Crystal  Space group  System  Theory  Remark  Result  observed
Rh(PF3) adsorbed on Rh(111) precovered with 6.0 P per nm²  -  1.01 nm² cell  rev-vdW-DF2  this method missed its lab check on clean surfaces  ΔE_form (ref. Rh(s), HF(g), PH3(g), H2(g)) -2.77 eV  -
wz-Zn0.67Mg0.33O with Ga and compensating vacancies on 4.17% and 2.08% of the cation lattice sites, respectively  -  stress-free, Zn29Mg16Ga2O48 SQS supercell, one configuration  r²SCAN  not checked against measurements  static dielectric constant perpendicular to c at fixed strain 7.39; ε33^S (static) 8.73  -
NH3 on Ir(211) in the presence of preadsorbed Cp (1.6 × 10¹⁴ cm⁻²)  -  cell cross-section 1.82 nm^2  rev-vdW-DF2  this method missed its lab check on clean surfaces  surface binding energy of the adsorbate, Eb (negative if bound) -1.19 eV  -
amorphous indium-zinc oxide (2:1 In:Zn)  -  In atom (bonded to 5 O; 3.81 Å from the defect) at interstitial H (charge -1; as H on metal; nearest metals Zn at 1.6 Å, Zn at 1.8 Å, Zn at 2.9 Å, In at 2.9 Å and In at 3.1 Å)  r²SCAN  such values missed their lab check, which had only other elements; a learned potential made the glass; usually not the lowest form at this charge  indium-115 quadrupolar coupling C_Q -249 MHz; ηQ 0.27  -
amorphous SiO2 on a rutile SnO2(101) substrate  -  Si atom (bonded to 4 O at 1.60 to 1.63 Å; 5.5 Å into the amorphous SiO2 from the interface) in a stack  r2SCAN ΔSCF on HSE06 geometries  atoms' shifts narrowly missed their lab check; one small model of the interface; the frozen core made Si's shifts 12% too large in test molecules  Si 2p XPS peak shift towards higher binding energy from the average position inside the amorphous SiO2 0.08 eV  -
the reaction AlH3Cl* → AlH2Cl* + H* on Al/Cu-terminated θ-CuAl2(101)  -  -  harmonic transition-state theory on optB88-vdW//rev-vdW-DF2  the same calculation in rev-vdW-DF2 missed its lab check on barriers  log₁₀ of the forward rate constant kf (s⁻¹) at 200 °C 10.0; log₁₀ of the forward rate constant kf (s⁻¹) at 300 °C 10.5; log₁₀ of the forward rate constant kf (s⁻¹) at 400 °C 10.9; log10 of the reverse rate constant in s⁻¹ at 300 °C, per site at unit coverages 7.4  -
the aqueous cleavage of the Si-Si bond of SiH2(SiH3)-SiH3 (a cluster model of silicon) by HF  -  1 further explicit water, etchant at 1 mol/L, associative path  ωB97M-V/SMD//B3LYP-D4  this method missed its lab check; a structure keeps a stray imaginary mode  electronic energy of the adduct intermediate relative to the separated reactants 93.4 kJ mol⁻¹  -
diamond (C)  -  defect pair of substitutional silicon and substitutional aluminum (Si_C–Al_C), most stable geometry for each charge state  r²SCAN  the pair may not be bound  P_min (q = 0), lowest principal value of the elastic dipole tensor Pij (P > 0 for expansion) 29.1 eV; intermediate principal elastic dipole component, charge 0 (sign convention: positive = expansive) 61.5 eV; largest eigenvalue of the defect force-dipole tensor at charge 0 (positive when the defect expands the lattice) 61.5 eV  -
oxygen-vacancy–fluorine complex near the interface of an amorphous Al2O3 film on amorphous SiO2  -  distance from interface 2 into the amorphous Al2O3: 1.2 Å  HISS  one site in one model; a lower structure may be missing; not checked against measurements  ΔE_pass relative to F2 molecules, EF at mid-gap of a-Al2O3 (negative = exothermic) -4.55 eV; ΔE_pass for HF → passivated defect + 1/2 H2, EF at midgap of a-Al2O3 (negative = exothermic) -1.51 eV  -
amorphous In-Ga-Zn-O (In:Ga:Zn = 5:1:6)  -  O atom (bonded to 3 In and 1 Zn; 2.70 Å from the defect) at an O vacancy with one H 2.5 Å away (charge -1; as H on metal; the missing O was bonded to 2 In and 2 Zn; the metals nearest to the vacant site are In at 1.6 Å, In at 1.9 Å, In at 2.5 Å, Zn at 2.5 Å and Zn at 2.8 Å)  r²SCAN  not checked against measurements; a learned potential made the glass; it may ionize in a larger cell; metals trap two of the electrons, and in HSE06 such forms are almost never as stable as charge +1; includes a lasting rearrangement of the glass; without the cell's charged background, about 0.2 eV higher per unit of positive charge; with the core hole its sign may differ  initial-state contribution to the O 1s binding energy shift from the average over O atoms in the defect-free film -0.41 eV; initial-state contribution to the O 1s binding energy shift, referenced to the same atom with no defect present -0.12 eV  -
amorphous indium-gallium oxide (1:2 In:Ga)  -  O atom (bonded to 3 Ga; to 1 In and 2 Ga without the defect; 2.62 Å from the defect) at interstitial H (charge -1; as a hydroxyl; nearest metals Ga at 2.4 Å, Ga at 2.6 Å, In at 2.7 Å, Ga at 2.9 Å and In at 2.9 Å)  HSE06 on r2SCAN geometries  such values missed their lab check; a learned potential made the glass; metals trap two of the electrons, and in HSE06 such forms are almost never as stable as charge +1; includes a lasting rearrangement of the glass  C_Q(¹⁷O) 4.49 MHz  -
hexagonal NNb  P-6m2, #187  germanium-for-nitrogen substitution (Ge_N)  optB86b-vdW on r2SCAN geometries  not checked against measurements  dissolution energy of Ge with bulk Ge and N2 as reference states 6.45 eV  -
cubic NiSi2  Fm-3m, #225  tin-for-nickel substitution (Sn_Ni)  optB86b-vdW on r2SCAN geometries  not checked against measurements  defect formation energy of dissolved Sn, chemical potentials fixed by bulk Sn and bulk Ni 4.97 eV  -
hydroxylated α-cristobalite SiO2(101) (single silanols, 4.9 OH/nm²)  -  band of the symmetric C-H stretch of CH3 bonded to N (5 modes per cell) at the reacting site after the step La-O-H* + Hf(NMe2)4 → La-O-Hf(NMe2)3* + HNMe2 (earlier: LaCp3 binds at O-H and loses Cp as CpH, then H2O replaces the grafted group's Cp with OH, releasing CpH (twice)), supercell cross-section 1.6 nm²  r2SCAN+rVV10  such values missed their lab check in r2SCAN+rVV10; other bonds also changed, which the equation doesn't show; the product may have lower forms  ω_harm (lowest mode of the band) 2917 cm⁻¹; ω_harm (highest mode of the band) 2935 cm⁻¹  -
third transition state in the aqueous cleavage of the Si-Si bond of SiH(SiH3)(OH)-SiH3 (a cluster model of silicon) by OH⁻ with N(CH3)4⁺  -  3 further explicit waters, etchant at 1 mol/L, its parts already together, associative path; at this point: H transfer  B3LYP-D4/C-PCM  -  internuclear distance of the scissile Si–Si bond to the leaving group 4.131 Å; imag. freq. (abs. value) 1046 cm⁻¹  -
hydrated OH⁻ cleaving the Ge-Ge bond of Ge(OGeH3)2(GeH3)-GeH3, a cluster model of Ge under its native oxide  -  3 extra explicit H2O, [etchant] = 1 M, associative pathway  ωB97M-V/C-PCM//B3LYP-D4  this method missed its lab check  Gibbs free energy change from the separated reactants to the product complex at 25 °C -2.2 kJ mol⁻¹  -
tetragonal Hf0.5Zr0.5O2:Al,Ta (P42/nmc, 6.25% Al and 6.25% Ta relative to all cations)  -  εxx = εyy = 0% referred to the polar phase's (001) plane, this phase's own lowest-energy orientation, one SQS realization, Hf14Zr14Al2Ta2O64  r2SCAN+rVV10  the tetragonal cell is distorted, and is tetragonal only on average  effective number of nearest neighbors of Al 4.0; mean Al bond length 1.802 Å; effective number of nearest neighbors of Hf 6.3; mean Hf bond length 2.118 Å; effective number of nearest neighbors of Zr 6.3; mean Zr bond length 2.130 Å  -
amorphous Ga-Zn oxide (Ga:Zn = 2:1)  -  Ga atom (neighbours O at 1.87, 1.88 and 1.93 Å; nearest metal Zn at 2.83 Å; 1.86 Å from the defect) with the most spin in its sphere at an O vacancy (charge +1; the missing O was bonded to 2 Ga and 1 Zn; nearest metals Ga at 1.9 Å, Zn at 2.2 Å, Ga at 2.7 Å, Ga at 3.1 Å and Ga at 3.3 Å)  r²SCAN  not checked against measurements; a learned potential made the glass; this method's Ga and In couplings were 30 to 70% too small in two measured radicals; the isotropic part lacks core polarization; this form is never the stable one in HSE06  Fermi contact term of the ⁶⁹Ga nucleus 2852 MHz; ⁶⁹Ga hyperfine tensor eigenvalue closest to zero 2783 MHz; ⁶⁹Ga hyperfine coupling Ayy (intermediate-magnitude principal value) 2786 MHz; ⁶⁹Ga hyperfine principal value (largest in magnitude) 2988 MHz  -
AlN  P63mc, #186  ordered alloy with B substituting for 1 of 4 Al atoms, wurtzite structure, neutral Al3BN4 cell of symmetry Cm, B fills whole (0001) planes, in tension along [0001], other stresses relaxed  HSE06 on r2SCAN geometries  the cell distorts with no load, and only one orientation of that was followed; B has broken a bond, so the cell is no longer wurtzite; on a coarse k-mesh that may miss the band edges  energy gap Eg at the strain where the r2SCAN stress is largest (top of the filled states to bottom of the empty states, vanishing if the solute adds free electrons or holes) 2.13 eV  -
Mn substituting for Ti at the coincidence interface of C54 TiSi2(001) with Ta-terminated WC-type TaN(0001)  -  one solute atom per 1.38 nm², matched at 7:19 surface cells, rotated by 4.2°, TaN strained by -1.2% and -1.8%, with a the shortest axis and c the longest  GGA-PBEsol  not checked against measurements; an idealized interface, with no sites tried inside the TaN  E_seg,min (from a substitutional site in bulk TiSi2, negative if bound) -0.64 eV  -
the gas-phase insertion Sn(CH3)4 + GeH2 → Sn(GeH2CH3)(CH3)3  -  -  ωB97M-V//ωB97X-D3(BJ)  -  molar reaction enthalpy ΔrH at T = 298 K -193.3 kJ mol⁻¹; Gibbs free energy change for the reaction at 100 °C and 1 bar -141.3 kJ mol⁻¹; Gibbs free energy change for the reaction at 200 °C and 1 bar -126.8 kJ mol⁻¹; Gibbs free energy change for the reaction at 300 °C and 1 bar -112.2 kJ mol⁻¹; Gibbs free energy change for the reaction at 400 °C and 1 bar -97.7 kJ mol⁻¹  -
zinc-blende CdTe  -  sodium-for-cadmium substitution (Na_Cd)  HSE06 + a hydrogenic model with r2SCAN's band mass  spin-orbit coupling matters here, and is left out; not checked against measurements  transition level ε(0/-) measured from the VBM 0.07 eV; transition level ε(0/-) measured down from the CBM 1.50 eV  CdTe (F-43m): defect level above the valence band 58.8 meV (for Na, substitutional acceptor, photoluminescence), defect level above the valence band 0.058 eV (for Na, acceptor)
hydroxylated α-Al2O3(0001), with 15.3 bridging OH per nm²  -  band of the antisymmetric Hf-O stretch of O bonded to two Al and Hf (mixed with the Al-O stretch of O bonded to two Al and Hf; one mode per cell) at the reacting site after the step O-H* + O-Hf(OH)3* → (O)2Hf(OH)2* + H2O (earlier: HfCl4 binds at O-H and loses Cl as HCl, then H2O replaces the grafted group's Cl with OH, releasing HCl (three times)), 1.4 nm² cell  r2SCAN+rVV10  the product may have lower forms; less sure, as it couples to atoms that were held  fraction of the band's vibrational character from the assigned motion 51 %  -
aqueous cleavage of the Si-O bond of Si(OSiH3)2(O⁻)-OSiH3 (a cluster model of SiO2 in an alkali) by water  -  in neat water with 3 additional explicit waters, associative route  ωB97M-V/C-PCM//B3LYP-D4  this method missed its lab check; the change with temperature is unreliable  log10 of the pseudo-first-order Eyring rate constant per bond in s⁻¹ at 80 °C in pure water 2.7; log10 of the pseudo-first-order Eyring rate constant per bond in s⁻¹ at 160 °C in pure water 4.3  -